hexagonal MnNi₆Cd [P-6m2, no. 187] was studied in PET-OMat-S (machine-learned potential), where its Voigt–Reuss–Hill shear modulus equals 59.39 GPa, its E_VRH equals 158.0 GPa, its C11 equals 232.2 GPa, its C12 equals 124.0 GPa, its C13 equals 101.1 GPa and its C33 equals 280.1 GPa.
monoclinic SnTiPt₂Se₈ [P2/m, no. 10] was studied in rVV10, where its Voigt–Reuss–Hill shear modulus equals 19.28 GPa, its E_VRH equals 49.86 GPa and its Voigt-Reuss-Hill Poisson ratio ν_VRH equals 0.293.
tetragonal Mo₂Co₃Pt₂Ni [I-4m2, no. 119] was studied in PET-OMat-S (machine-learned potential), where its Voigt–Reuss–Hill shear modulus equals 107.9 GPa, its E_VRH equals 280.1 GPa, its C11 equals 346.1 GPa, its C12 equals 192.2 GPa, its C13 equals 177.7 GPa and its C33 equals 297.8 GPa.
MnFe5CoNi [Immm] was studied in MEAM (force field), where its Voigt–Reuss–Hill shear modulus equals 70.86 GPa, its E_VRH equals 188.3 GPa, its Voigt-Reuss-Hill Poisson ratio ν_VRH equals 0.329, its isotropic aggregate VP equals 5.884 km s⁻¹, its polycrystalline transverse sound velocity equals 2.974 km s⁻¹ and its Debye temperature from elastic wave velocities equals 437.2 K.